Calculated properties

| Formula | Theory | Remark | Result |
|---|---|---|---|
| P63/mmc Mg (10-10)/P4/mmm TiAlN2 (001) [rock salt (100)] interface | r2SCAN+rVV10 | - | ideal work of separation (W_sep) 1.21 J m-2; shortest distance across the interface 2.30 Å; CPD 2.03 eV |
| F-43m GaAs (110)/Fd-3m ZnAl2S4 (110) interface | r2SCAN+rVV10 | - | ideal work of separation (W_sep) 0.569 J m-2; shortest distance across the interface 2.38 Å; potential step due to the interface dipole 0.0715 eV |
| Fm-3m BaF2 (110)/Cmcm Ta3N5 (001) interface | r2SCAN+rVV10 | - | ideal work of separation (W_sep) 1.07 J m-2; shortest distance across the interface 2.05 Å; potential step due to the interface dipole -2.28 eV |
| I4/mmm Gd2BiO2 (001)/Fm-3m RbF (100) interface | r2SCAN+rVV10 | this method failed a lab check: work of separation | ideal work of separation (W_sep) 0.470 J m-2 |
| P6/mmm YCu5 (0001)/I41/amd YPO4 (110) interface | r2SCAN+rVV10 | this method failed a lab check: work of separation | ideal work of separation (W_sep) 1.22 J m-2 |
| P4/mmm TiAl (110)/F-43m ZnS (110) interface | r2SCAN+rVV10 | this method failed a lab check: work of separation | ideal work of separation (W_sep) 1.39 J m-2 |
| R-3 La4Ti3O12(10-14) on Fm-3m BaTe(100) | r2SCAN+rVV10 | - | ideal work of separation (W_sep) 0.701 J m-2; shortest distance across the interface 2.47 Å; potential step due to the interface dipole -0.0620 eV |
| Os (0001) on a WC-ended W2C (110) substrate | r2SCAN+rVV10 | - | separation work 5.00 J m-2; min(W_sep, 2γ_metal) 5.00 J m-2; wetting angle θ 68.1 deg; equilibrium interface separation deq 1.31 Å |
| P42/mnm TiO2 (100)/R-3c Al2O3 (01-12) interface | r2SCAN+rVV10 | - | ideal work of separation (W_sep) 1.47 J m-2; shortest distance across the interface 1.78 Å; potential step due to the interface dipole 0.439 eV |
| Pnma TlF3(101) on Fd-3m Si(111) | r2SCAN+rVV10 | - | ideal work of separation (W_sep) 3.42 J m-2; shortest distance across the interface 1.60 Å; potential step due to the interface dipole 1.99 eV |
| F-43m BeTe (110)/F-43m LuNiSb (110) interface | r2SCAN+rVV10 | - | ideal work of separation (W_sep) 0.858 J m-2; shortest distance across the interface 2.25 Å; potential step due to the interface dipole 0.636 eV |
| W (110) on a Ti2N (101) substrate | r2SCAN+rVV10 | - | separation work 3.78 J m-2; min(W_sep, 2γ_metal) 3.78 J m-2; wetting angle θ 91.9 deg; equilibrium interface separation deq 2.08 Å |
| F-43m GaAs (100)/I41/a BaWO4 (001) interface | r2SCAN+rVV10 | - | ideal work of separation (W_sep) 0.770 J m-2; shortest distance across the interface 2.11 Å; potential step due to the interface dipole 1.51 eV |
| Pm-3m SrTiO3(100) on I-42d CuInSe2(110) | r2SCAN+rVV10 | - | ideal work of separation (W_sep) 0.675 J m-2; shortest distance across the interface 2.12 Å; potential step due to the interface dipole -2.84 eV |
| Fm-3m HfC (100)/P42/mnm RuIn3 (100) interface | r2SCAN+rVV10 | this method failed a lab check: work of separation | ideal work of separation (W_sep) 2.16 J m-2 |
| Fm-3m CaO (100)/P21/c La2SiO5 (10-1) interface, fit 2 | r2SCAN+rVV10 | - | ideal work of separation (W_sep) 0.697 J m-2; shortest distance across the interface 2.29 Å; potential step due to the interface dipole -0.983 eV |
| Fd-3m MgAl2O4(110) on I4/m Ba2CaWO6(112) | r2SCAN+rVV10 | - | ideal work of separation (W_sep) 1.54 J m-2; shortest distance across the interface 1.95 Å; potential step due to the interface dipole 1.57 eV |
| Fd-3m C (100)/I-42m Ag2ZnSnS4 (001) interface | r2SCAN+rVV10 | - | ideal work of separation (W_sep) 1.12 J m-2; shortest distance across the interface 2.09 Å |
| I4/mmm WSi2 (001)/P63mc AlN (10-10) interface | r2SCAN+rVV10 | this method failed a lab check: work of separation | ideal work of separation (W_sep) 2.73 J m-2 |
| R3m GeTe(11-20) on F-43m ZnTe(110) | r2SCAN+rVV10 | - | ideal work of separation (W_sep) 0.649 J m-2; shortest distance across the interface 2.69 Å; potential step due to the interface dipole -0.0272 eV |
| Im-3m Ta (110)/Fm-3m Pd (111) interface | r2SCAN+rVV10 | - | ideal work of separation (W_sep) 5.57 J m-2; shortest distance across the interface 2.45 Å; CPD -0.431 eV |
| Fm-3m CaTe (100)/F-43m InSb (110) interface | r2SCAN+rVV10 | - | ideal work of separation (W_sep) 0.431 J m-2; shortest distance across the interface 3.14 Å; potential step due to the interface dipole -0.756 eV |
| P63/mmc Hf (10-11)/Fm-3m MgO (100) interface | r2SCAN+rVV10 | this method failed a lab check: work of separation | ideal work of separation (W_sep) 1.43 J m-2 |
| Fm-3m Pt(100) on P-3m1 La2O3(01-11), fit 4 | r2SCAN+rVV10 | this method failed a lab check: work of separation | ideal work of separation (W_sep) 1.51 J m-2 |
| Fm-3m LiF (100)/Pnma SrHfO3 (010) interface | r2SCAN+rVV10 | - | ideal work of separation (W_sep) 1.29 J m-2; shortest distance across the interface 2.01 Å; potential step due to the interface dipole -0.487 eV |
| Y (0001) on a LiYF4 (112) substrate | r2SCAN+rVV10 | this method failed a lab check: a work of adhesion's change between two substrates | separation work 0.960 J m-2; min(W_sep, 2γ_metal) 0.957 J m-2; wetting angle θ 102 deg |
| P4/nmm PbClF(001) on Pbca PdSe2(001) | r2SCAN+rVV10 | - | ideal work of separation (W_sep) 0.392 J m-2; shortest distance across the interface 3.33 Å; potential step due to the interface dipole 0.211 eV |
| Pnma CaSnO3 (010)/F-43m BeTe (100) interface, fit 2 | r2SCAN+rVV10 | - | ideal work of separation (W_sep) 2.04 J m-2; shortest distance across the interface 1.59 Å; potential step due to the interface dipole -1.38 eV |
| F-43m GaAs (110)/Pnnm OsAs2 (010) interface | r2SCAN+rVV10 | - | ideal work of separation (W_sep) 1.62 J m-2; shortest distance across the interface 2.46 Å; potential step due to the interface dipole -0.0647 eV |
| Ia-3 Lu2O3(110) on Fm-3m Rb2TeCl6(110) | r2SCAN+rVV10 | - | ideal work of separation (W_sep) 0.364 J m-2; shortest distance across the interface 2.68 Å; potential step due to the interface dipole -0.312 eV |
| Fm-3m SrS (100)/I4/mmm Ba2SnO4 (001) interface | r2SCAN+rVV10 | - | ideal work of separation (W_sep) 1.11 J m-2; shortest distance across the interface 2.65 Å; potential step due to the interface dipole 1.68 eV |
| P4/mmm TiAlN2 (001) [rock salt (100)]/R-3c InF3 (11-20) interface, fit 2 | r2SCAN+rVV10 | this method failed a lab check: work of separation | ideal work of separation (W_sep) 2.39 J m-2 |